Simulation summary

| Formula | Symmetry | Case | Method | Total spin moment m_s of the cell [Bohr magnetons] | Largest local magnetic moment (spin contribution) [Bohr magnetons] |
|---|---|---|---|---|---|
| triclinic AgBiP2S6 | P-1 | As dopant on a S site (site 2 of 6), site fraction 1/24 | r2SCAN+D3(BJ)-ATM | 1 | 0.299 |
| orthorhombic AgC4N3 | Ima2 | Rh dopant on an Ag site, Rh doping level: 16.7% | HLE16 | 2 | 1.668 |